Computed values

CsBaBr$_3$ [Pnma, #62] was studied in AM05, where its calculated smallest direct gap equals 4.444 eV. B$_2$NP [R3m, #160] was studied in SOGGA, where its formation energy equals -0.41 eV per atom. NaAgNb$_6$O$_{16}$ [C2, #5] was studied in EV93 (remark: doubtful), where its hole mass (harmonic mean over directions) equals 3.586 m_e. LaIrGe [P$\bar{6}$m2, #187] was studied in DFT-PBEsol, where its volume equals 21.6 Å³ per atom. VZn [P2$_1$/m, #11] was studied in PET-MAD-S 1.6 (machine-learned potential), where its volume equals 13.4 Å³ per atom. CdRuPdIn [F-43m] was studied in DFT-HSE06, where its elastic constant C44 equals 91.98 GPa, its Poisson's ratio (Hill average) equals 0.308, its longitudinal speed of sound in a polycrystal equals 4.713 km/s, its transverse speed of sound in a polycrystal equals 2.483 km/s and its elastic Debye temperature equals 324.0 K. Within PET-OMAD-S (machine-learned potential), Sr2PtGe [Amm2] is found to have a volume of 27.5 Å³ per atom. Within DFT-r2SCAN, Nb$_2$Zn [I4/mcm, #140] is found to have a volume of 16.7 Å³ per atom. ZrCoNiSi$_2$ [I$\bar{4}$m2, #119] (+2% uniaxial strain along [001], other dimensions held) was studied in HISS, where its calculated band gap equals 0.00 eV. CsRbK$_2$Au$_2$Sb$_2$ [Pm, #6] was studied in DFT-PBEsol (remark: doubtful), where its hole mass (harmonic mean over directions) equals 1.427 m_e. HfV$_3$B$_8$ [P6/mmm, #191] was studied in PBEsol+DMFT, where its largest lasting moment of a d shell in the paramagnet equals 0.144 μB, its largest instantaneous moment of a d shell equals 1.772 μB and its mass enhancement of the quasiparticles equals 1.174. Within DFT-r2SCAN, Sr$_3$BPO$_3$ [P6$_3$/mmc, #194] (remark: without LO-TO splitting) is found to have a highest zone-center phonon frequency of 1255 cm⁻¹. YNiB$_2$ [Amm2, #38] was studied in DFT-r2SCAN, where its volume equals 13.6 Å³ per atom. Within PET-MAD-S 1.6 (machine-learned potential), Cd$_5$SSe$_3$Te [R3m, #160] (+2.4% uniaxial strain along [11-20]) (remark: without LO-TO splitting) is found to have a highest zone-center phonon frequency of 270 cm⁻¹. Ti$_2$Mo$_2$C$_3$ [C2/m, #12] (+2.25% biaxial strain in the (001) plane) was studied in PET-OMat-S (machine-learned potential), where its lowest optical phonon at the zone centre (negative if imaginary) equals 189.8 cm⁻¹. Within DFT-HSE06, Fe$_2$CoNiPd$_4$P$_4$ [I$\bar{4}$2m, #121] is found to have a density of states within about 0.4 eV of the Fermi level of 0.225 states/eV per atom. KIrS$_2$ [R$\bar{3}$m, #166] was studied in optB88-vdW (remark: without LO-TO splitting), where its highest zone-center phonon frequency equals 338 cm⁻¹. Within PET-MAD-S 1.6 (machine-learned potential), KNaPbHgCl$_6$ [R3, #146] is found to have a bulk modulus of 27 GPa. NaBaSb [P4/nmm, #129] was studied in PET-OMat-S (machine-learned potential), where its volume equals 36.2 Å³ per atom. Within SCAN, BaNa$_2$Mg [Fm$\bar{3}$m, #225] is found to have a density of states within about 0.2 eV of the Fermi level of 0.997 states/eV per atom and a mean Fermi velocity of 3.588 10⁵ m/s. Sn$_2$GeSiO$_8$ [Cmmm, #65] was studied in DFT-HSE06, where its calculated band gap equals 3.41 eV. Within DFT-PBEsol, GdCuO2 [P63/mmc] (at 3 GPa) is found to have a volume of 15.3 Å³ per atom. Within SevenNet-l3i5 (machine-learned potential), cubic antiperovskite Sr$_3$GeO [Pm$\bar{3}$m, #221] (on the lattice of Sr3SnO) is found to have a lowest optical phonon at the zone centre (negative if imaginary) of 47.21 cm⁻¹. SrReF$_6$ [R$\bar{3}$, #148] was studied in DFT-r2SCAN (remark: doubtful), where its mean electron effective mass equals 4.03 electron masses. Within rMS-RPBEl, LaAl$_2$C$_2$ [P$\bar{3}$m1, #164] is found to have a density of states within about 0.2 eV of the Fermi level of 0.243 states/eV per atom. TiHfAu [P4/nmm, #129] was studied in DFT-r2SCAN, where its density equals 12.48 g/cm³, its mean distance to the nearest neighbour equals 2.797 Å, its lattice constant a equals 3.288 Å, its lattice constant c equals 10.42 Å and its mean distance from the Hf site to its 14 nearest neighbours equals 3.226 Å. Within DFT-r2SCAN, Hf$_3$TaCN$_3$ [P4/mmm, #123] is found to have a volume of 11.5 Å³ per atom. NaIrS$_2$ [P$\bar{3}$m1, #164] was studied in DFT-r2SCAN, where its volume equals 18.0 Å³ per atom. Within DFT-r2SCAN, Mg$_2$GeO$_4$ [P$\bar{3}$m1, #164] (on the lattice of Mg2SiO4) is found to have a mean distance to the nearest neighbour of 1.824 Å and a mean distance from the Ge site to its 4 nearest neighbours of 1.753 Å. Within DFT-r2SCAN, MnN [P$\bar{6}$2m, #189] (remark: without LO-TO splitting) is found to have a highest zone-center phonon frequency of 621 cm⁻¹. Ru2RhNiAl4 [Pmm2] (-3% uniaxial strain along [100]) was studied in HISS, where its calculated band gap equals 0.00 eV. SnGe$_3$ [P$\bar{4}$m2, #115] was studied in OFR2, where its volume equals 25.4 Å³ per atom.